Simulation summary

Task: estimate the r²SCAN result for LaMoO4F [C2/m].
Answer: elastic tensor component C11 95.0 GPa, elastic tensor component C12 29.4 GPa, elastic tensor component C13 61.2 GPa, elastic tensor component C22 133 GPa, elastic tensor component C23 26.7 GPa and elastic tensor component C33 112 GPa

Q: What does r²SCAN give for monoclinic Y5LaP6 [C2/m, monoclinic]?
A: The elastic tensor component C11 is 163 GPa, the elastic tensor component C12 is 43.1 GPa, the elastic tensor component C13 is 54.5 GPa, the elastic tensor component C22 is 163 GPa, the elastic tensor component C23 is 54.8 GPa and the elastic tensor component C33 is 151 GPa.

Q: What does r²SCAN give for rhombohedral In3Cu8Mg [R3m, rhombohedral]?
A: The elastic tensor component C11 is 191 GPa, the elastic tensor component C12 is 84.9 GPa, the elastic tensor component C13 is 76.8 GPa, the elastic tensor component C33 is 191 GPa, the elastic tensor component C44 is 43.0 GPa and the elastic tensor component C14 is -6.8 GPa.

Task: estimate the r²SCAN result for orthorhombic ScLaS3 [Pnma, orthorhombic].
Answer: elastic tensor component C11 147 GPa, elastic tensor component C12 55.0 GPa, elastic tensor component C13 64.3 GPa, elastic tensor component C22 133 GPa, elastic tensor component C23 49.4 GPa and elastic tensor component C33 105 GPa

Task: estimate the r²SCAN result for trigonal Au2YBaGe2 [P-3m1, trigonal].
Answer: elastic tensor component C11 143 GPa, elastic tensor component C12 46.6 GPa, elastic tensor component C13 54.0 GPa, elastic tensor component C33 69.8 GPa, elastic tensor component C44 30.7 GPa and elastic tensor component C14 7.0 GPa

Q: What does r²SCAN give for tetragonal InAu2La3 [P4/mmm, tetragonal]?
A: The elastic tensor component C11 is 87.0 GPa, the elastic tensor component C12 is 46.4 GPa, the elastic tensor component C13 is 55.8 GPa, the elastic tensor component C33 is 83.0 GPa, the elastic tensor component C44 is 21.1 GPa and the elastic tensor component C66 is 27.5 GPa.

Q: What does r²SCAN give for monoclinic terbium orthotantalate (TbTaO4) [P2/c, monoclinic]?
A: The elastic tensor component C46 is -5.5 GPa.

Task: estimate the r2SCAN+rVV10 result for monoclinic Sb2AsS2 [C2/m, monoclinic].
Answer: elastic tensor component C44 43.0 GPa, elastic tensor component C55 11.9 GPa, elastic tensor component C66 18.2 GPa, elastic tensor component C15 -0.8 GPa, elastic tensor component C25 -2.1 GPa and elastic tensor component C35 -2.1 GPa

Q: What does r²SCAN give for orthorhombic Ga4AgPd [Fddd, orthorhombic]?
A: The elastic tensor component C11 is 59.8 GPa, the elastic tensor component C12 is 65.6 GPa, the elastic tensor component C13 is 70.2 GPa, the elastic tensor component C22 is 123 GPa, the elastic tensor component C23 is 79.7 GPa and the elastic tensor component C33 is 130 GPa.

Task: estimate the r²SCAN result for YNiSi [Pnma].
Answer: elastic tensor component C11 189 GPa, elastic tensor component C12 58.4 GPa, elastic tensor component C13 79.0 GPa, elastic tensor component C22 229 GPa, elastic tensor component C23 97.6 GPa and elastic tensor component C33 164 GPa

Q: What does r2SCAN+rVV10 give for monoclinic zirconium trisulphide (ZrS3) [P2_1/m, monoclinic]?
A: The elastic tensor component C11 is 111 GPa, the elastic tensor component C12 is 24.4 GPa, the elastic tensor component C13 is 11.9 GPa, the elastic tensor component C22 is 158 GPa, the elastic tensor component C23 is 18.9 GPa and the elastic tensor component C33 is 51.9 GPa.

Q: What does r²SCAN give for hexagonal In3Pt2Zr3 [P-62m, hexagonal]?
A: The elastic tensor component C11 is 205 GPa, the elastic tensor component C12 is 96.1 GPa, the elastic tensor component C13 is 103 GPa, the elastic tensor component C33 is 151 GPa and the elastic tensor component C44 is 71.4 GPa.

Q: What does r²SCAN give for Mg5Pd4Cu [P4/mmm] (remark: elastically unstable)?
A: The elastic tensor component C11 is 99.5 GPa, the elastic tensor component C12 is 101 GPa, the elastic tensor component C13 is 88.3 GPa, the elastic tensor component C33 is 120 GPa, the elastic tensor component C44 is 64.1 GPa and the elastic tensor component C66 is 59.7 GPa.

Q: What does r²SCAN give for hexagonal CuYGe [P6_3/mmc, hexagonal]?
A: The elastic tensor component C11 is 210 GPa, the elastic tensor component C12 is 60.0 GPa, the elastic tensor component C13 is 62.0 GPa, the elastic tensor component C33 is 115 GPa and the elastic tensor component C44 is 58.6 GPa.

Q: What does r²SCAN give for orthorhombic CoFeB [Pnma, orthorhombic]?
A: The elastic tensor component C44 is 174 GPa, the elastic tensor component C55 is 152 GPa and the elastic tensor component C66 is 173 GPa.

Q: What does r2SCAN+rVV10 give for K2PdTe2 [Immm]?
A: The elastic tensor component C44 is 13.5 GPa, the elastic tensor component C55 is 2.7 GPa and the elastic tensor component C66 is 18.1 GPa.